formula  space group  system  functional  remark  result
wurtzite AlN with 25% La on the cation sublattice, the La atoms occupying only every other basal plane  -  Al$_{36}$La$_{12}$N$_{48}$ cell at its equilibrium lattice parameters  PBEsol  the same calculation in HSE06 missed its lab check  calculated bandgap (counting any defect levels) 1.48 eV
a-InGaZnO (In:Ga:Zn = 1:1:4)  -  Zn atom (bonded to 4 O; 3.27 Å from the defect) at an O vacancy holding two H (charge +2; as one H on metal and a hydroxyl; the missing O was bonded to 1 Ga and 2 Zn; nearest metals Ga at 1.8 Å, Zn at 1.9 Å, Zn at 2.9 Å, Ga at 3.3 Å and Zn at 3.4 Å)  HSE06 on r2SCAN geometries  such values missed their lab check; a learned potential made the glass  nuclear quadrupole coupling constant C_Q of ⁶⁷Zn 26.7 MHz
Nb at the Σ7 (321)[-111] STGB of bcc Mo  -  substitutional at a Mo site 3.6 Å from the GB plane, one solute per 0.93 nm²  r²SCAN  this method missed its lab check  solute segregation energy, referenced to a substitutional site in bulk Mo (negative values favour segregation) 0.03 eV
free-standing (110) slab of polar orthorhombic (Pca21) HfO$_{2}$ with 8 cation layers  -  bulk P along [001], H$_{2}$O surface density of 2 per 36 Å² on each of the two faces  r2SCAN+rVV10  not checked against measurements  diagonal component of the surface stress tensor along the 5.04 Å cell edge (tension positive) -1.31 N/m; surface stress component perpendicular to the 5.04 Å axis (positive in tension) -1.06 N/m; shear surface stress abs(f$_{12}$) (axis 1 along the 5.04 Å lattice vector) 0.00 N/m
amorphous InGaZnO$_{4}$ with 6.9 OH groups/nm²  -  surface Ga atom (bonded to 5 O; 4.4 Å below the adsorbate-free surface's top heavy atom) beside reacted SiMe3Cl (split into C3H9Si (on O) and Cl (on In)), coverage = 0.86/nm2  r2SCAN ΔSCF on r2SCAN+rVV10 geometries  its lab check passed, but had no case like this; one small patch, and a learned potential made the glass; the surface is metastable, as it has a lower form; its calibration, in a metal, may not carry over; other products may be lower  Ga 2p3/2 BE (vs. E$_{vac}$ of the adsorbate-free surface, one-point calibration to experiment) 1122.03 eV
amorphous In-Ga-Zn oxide (In:Ga:Zn = 3:1:1)  -  In atom (neighbours O at 2.07, 2.14, 2.15, 2.29 and 2.38 Å; H at 1.89 Å; nearest metal Zn at 2.93 Å; 1.89 Å from the defect) at interstitial H (charge -1; as H on metal; nearest metals In at 1.9 Å, In at 2.0 Å, In at 2.7 Å, Zn at 2.9 Å and In at 3.2 Å)  HSE06 on r2SCAN geometries  such values missed their lab check, which had only other elements; a learned potential made the glass; usually not the lowest form at this charge; includes a lasting rearrangement of the glass  ¹¹⁵In nuclear quadrupole coupling constant (C_Q) -172 MHz; quadrupolar asymmetry parameter η$_{Q}$ 0.82
dissociation of SiIN(C(CH$_{3}$)(NCH(CH$_{3}$)$_{2}$))(CH(CH$_{3}$)$_{2}$)* into SiN(C(CH$_{3}$)(NCH(CH$_{3}$)$_{2}$))(CH(CH$_{3}$)$_{2}$)* and I* on Ni/Si-terminated NiSi(111)  -  -  harmonic transition-state theory on RPBE//rev-vdW-DF2  the surface itself rearranges; the saddle has no imaginary mode on a rigid slab  base-10 logarithm of the forward reaction rate constant in s⁻¹ at 200 °C 13.0; base-10 logarithm of the forward reaction rate constant in s⁻¹ at 300 °C 13.1; base-10 logarithm of the forward reaction rate constant in s⁻¹ at 400 °C 13.1
bare TiN(100)  -  reaction RuCp2 → C10H9Ru* + H* (by C-H scission, on the surface's metal atoms; RuCp2 = bis(cyclopentadienyl)ruthenium) at a full inhibitor layer of 3-hexyne (bound by hexyne → C6H9* + ½ H2; 2.8 per nm²), 1.78 nm² cell  r2SCAN+rVV10  an unconfirmed saddle  interatomic distance between the reacting carbon and hydrogen atoms at the transition state 1.66 angstrom; interatomic distance between the reacting hydrogen and titanium atoms at the transition state 2.25 angstrom; interatomic distance between the reacting carbon and titanium atoms at the transition state 2.25 angstrom
amorphous Al2O3 with 7.2 OH per nm²  -  C atom (bonded to 3 H and C) of intact adsorbed SiMe3(OEt), coverage 0.90 per nm²  r2SCAN on r2SCAN+rVV10 geometries  one small patch, and a learned potential made the glass; the surface is metastable, as it has a lower form  atoms-in-molecules (AIM) charge on C in the ground state -0.06 e; Q$_{Bader}$ of C (final state, incl. core-hole charge) -1.10 e; increase in the adsorbate's Bader electron population with the core hole (an overestimate of the charge transfer) 0.07
tetragonal (P42/nmc) HfO$_{2}$ co-doped with Al on 12.5% and Ce on 6.25% of the cation sites, with compensating vacancies on 3.12% of the O sites  -  fully relaxed, single Hf$_{26}$Al$_{4}$Ce$_{2}$O$_{62}$ SQS  LDA  the same calculation in r2SCAN+rVV10 missed its lab check; the tetragonal cell is distorted, and is tetragonal only on average  ⟨ε^S⟩, static relative permittivity 25.5; lowest principal static dielectric constant at constant strain 20.2; intermediate principal low-frequency dielectric constant at constant strain, ionic plus electronic 26.4; largest principal static dielectric constant at fixed strain 29.8
cleavage of the Si–O bond by aqueous NH$_{2}$O⁻ in the Si(OH)$_{2}$F-OSiH$_{3}$ cluster model of SiO$_{2}$  -  plus 3 explicit H2O, etchant conc. 1 M, proceeding associatively  LC-ωPBE-D3(BJ)/SMD//B3LYP-D4  this method missed its lab check  largest free energy barrier at 25 °C measured from the reactants or any preceding minimum 68.4 kJ mol⁻¹; lg(k/s⁻¹) per bond from Eyring theory at 25 °C and c(etchant) = 1 mol/L 0.8
the aqueous equilibrium [Zr(H2O)8]⁴⁺ ⇌ [Zr(OH)(H2O)6]³⁺ + H2O + H⁺  -  -  PBE0-D3(BJ)/SMD//B3LYP-D4 with no outer waters and a literature proton hydration energy  the same calculation in ωB97M-V/SMD missed its lab check; the method's mean absolute error on like measurements is 4.1 log units  pKa (25 °C) -6.0
amorphous SiO$_{2}$ with 4.1 OH/nm²  -  reaction O-H* + Ru(tmm)(CO)3 → O-Ru(CO)3(tmm·H)* (Ru(tmm)(CO)3 = tricarbonyl(trimethylenemethane)ruthenium) at a full inhibitor layer of butyl(dimethylamino)dimethylsilane (bound by SiMe2(nBu)(NMe2) + H* → SiC6H15* + C2H7N; 2.1 per nm²), less one molecule per cell,, in-plane cell area 1.45 nm², pressure of the gas 10 Pa  transition-state theory on HSE06-D3(BJ)//r2SCAN+rVV10  not checked against measurements; from a constrained structure, not a true saddle; one patch of a glass that a learned potential made; the slab has a lower form; with estimated vibrations  Arrhenius activation energy of the reaction from the adsorbed state at 250 °C 1.33 eV; common logarithm of the forward reaction rate coefficient (per second, from the adsorbed state) at 250 °C -0.8; log10 of the back-reaction rate constant in s⁻¹ at 250 °C 1.3; log10 of the forward rate per site in s⁻¹ at 250 °C, ignoring the reverse reaction -8.3
aqueous [Ga(C4H2O4)(H2O)4]⁺  -  octahedral, singlet, ligand bound by 2 carboxyl O; ligand, in any protonation state: maleate  ωB97M-V/SMD//B3LYP-D4 with no outer waters  -  Wiberg index of the gallium–carboxyl oxygen bond 0.50; WBI_min(Ga–OH2) 0.36; maximum Ga–OH₂ Wiberg bond index 0.37
CH$_{3}$OH* → CH$_{3}$* + OH* on Ir(211)  -  -  harmonic transition-state theory on optB88-vdW//rev-vdW-DF2  the same calculation in rev-vdW-DF2 missed its lab check on barriers  base-10 logarithm of the forward reaction rate constant in s⁻¹ at 200 °C -1.7; base-10 logarithm of the forward reaction rate constant in s⁻¹ at 300 °C 0.8; base-10 logarithm of the forward reaction rate constant in s⁻¹ at 400 °C 2.6; base-10 logarithm of the per-site reverse rate constant in s⁻¹ at 300 °C and unit coverages -9.3; log10 of the reaction probability per gas-surface collision at 300 °C -7.6
β-Ga$_{2}$O$_{3}$  C2/m, No. 12  complex formed by Sn at the Ga position and a vacancy on the Ga sublattice, charge -2, on the Ga site with 4 O at 1.84 to 1.87 Å, atom: O with 2 Ga at 1.83 to 1.93 Å and 1 Sn at 2.06 Å, 1.9 Å from the defect  r2SCAN ΔSCF  such values missed their lab check  ΔE$_{B}$(O 1s) relative to the same site in the perfect lattice -0.98 eV; O 1s core-level binding energy shift relative to the average over O sites in the perfect crystal -0.86 eV; initial-state component of the oxygen 1s XPS chemical shift, referenced to the same crystallographic site in the defect-free host -0.88 eV; core-hole screening component of the oxygen 1s XPS chemical shift vs. the same crystallographic site in the defect-free crystal -0.10 eV
β-Si3N4  P63/m  Cr on Si's site  r2SCAN with HSE06 band edges  less sure for a partly filled d or f shell; the host's gap may be too narrow; this method missed its lab check  (0/+1) donor level above the valence band 1.05 eV; (0/+1) donor level below the conduction band 4.71 eV; (-1/0) acceptor level above the valence band 2.98 eV; (-1/0) acceptor level below the conduction band 2.79 eV; (-2/-1) double acceptor level above the valence band 4.47 eV; (-2/-1) double acceptor level below the conduction band 1.29 eV
NbSi2  P6222  Nb on Si's site  RPBE + dilute-defect thermodynamics  not checked against measurements  E$_{f}$^eff (300 °C, stoichiometric) 3.25 eV; apparent defect formation energy at 300 °C, 0.2 at.% excess Nb 0.00 eV; apparent defect formation energy at 300 °C, 0.2 at.% excess Si 6.35 eV
BN  F-43m  S on N's site, charge +1, no free-carrier scattering, 1e20 defects/cm³  HSE06 (partly with r2SCAN force constants) + T-matrix and Boltzmann transport  the same calculation in r2SCAN missed its lab check on dopants that give free carriers; the defect's scattering is probably a little low  lattice thermal conductivity (LTC) at T = 200 K 1150 W/m·K; lattice thermal conductivity (LTC) at T = 400 K 427 W/m·K; lattice thermal conductivity (LTC) at T = 600 K 326 W/m·K
m-phase Hf$_{0.25}$Zr$_{0.75}$O$_{2}$ (P21/c) with a cerium content of 3.12% of all cations  -  fully relaxed, single Zr$_{24}$Hf$_{7}$CeO$_{64}$ SQS  PBEsol  -  ⟨ε^S⟩, static relative permittivity 20.5; lowest principal static dielectric constant at constant strain 16.9; intermediate principal low-frequency dielectric constant at constant strain, ionic plus electronic 21.3; largest principal static dielectric constant at fixed strain 23.4
isolated neutral Xe–Tl diatomic system  -  energies in the center-of-mass system, collision at zero impact parameter, lowest state found  scalar-relativistic MP2  not checked against measurements; lacks spin-orbit coupling, which matters here  internuclear separation at closest approach for E = 1 eV 2.677 angstrom; internuclear separation at closest approach for E = 3 eV 2.363 angstrom; internuclear separation at closest approach for E = 10 eV 1.993 angstrom; internuclear separation at closest approach for E = 30 eV 1.661 angstrom; internuclear separation at closest approach for E = 100 eV 1.327 angstrom
gaseous trimethoxy(propyl)silane (Si(nPr)(OMe)3)  -  C atom (bonded to 2 H and 2 C), single molecule in vacuum  HSE06 ΔSCF on r2SCAN+rVV10 geometries  -  C 1s binding energy (referenced to the vacuum level, calibrated to one measured line) 290.60 eV; C 1s core-level shift with respect to C bound to 4 H atoms in gaseous CH$_{4}$ -0.24 eV
C$_{2}$H$_{6}$* → 2 CH$_{3}$* on the Si-terminated IrSi(011) surface (b < a < c)  -  -  RPBE//rev-vdW-DF2  not checked against measurements  surface reaction energy ΔE, each adsorbate in its own cell -0.84 eV
SrPd2Sb2  P4/nmm  r2SCAN structure  r2SCAN + Boltzmann transport with a constant mean free path  not checked against measurements  transverse ordinary magnetoresistance Δρ/ρ$_{0}$ (three-axis mean, B × mean free path = 100 T·nm) 3.2 %; transverse ordinary magnetoresistance Δρ/ρ$_{0}$ (three-axis mean, B × mean free path = 1000 T·nm) 63 %; orbital Δρ$_{∥}$/ρ$_{0}$ averaged over three axes at Bℓ = 100 T·nm 1.4 %; orbital Δρ$_{∥}$/ρ$_{0}$ averaged over three axes at Bℓ = 1000 T·nm 16 %